Simulation summary

[r²SCAN] BaGeSi (P2/c, no. 13): average distance d_avg from Si to the 3 nearest atoms = 2.488 Å
[r²SCAN] La2Zn2SiGe (C2/m): average distance d_avg from Si to the 3 nearest atoms = 2.417 Å, average distance d_avg from Ge to the 3 nearest atoms = 2.467 Å
[r²SCAN] C₃GeSi (Cm, no. 8): average distance d_avg from Si to the 3 nearest atoms = 1.887 Å, average distance d_avg from Ge to the 3 nearest atoms = 1.969 Å
[r²SCAN] Si3GeC6 (Cm): average distance d_avg from Si to the 3 nearest atoms = 1.886 Å, average distance d_avg from Ge to the 3 nearest atoms = 1.959 Å
[r²SCAN] Ni₂Si₃SnSr₂ (Cm, no. 8): average distance d_avg from Si to the 3 nearest atoms = 2.415 Å
[r²SCAN] Fe₄Ge₅La₄Si₃ (Cm, no. 8): average distance d_avg from Si to the 3 nearest atoms = 2.396 Å, average distance d_avg from Ge to the 3 nearest atoms = 2.493 Å
[r²SCAN] Hf4Co2Ni2Si5Ge3 (Cm): average distance d_avg from Si to the 3 nearest atoms = 2.340 Å, average distance d_avg from Ge to the 3 nearest atoms = 2.447 Å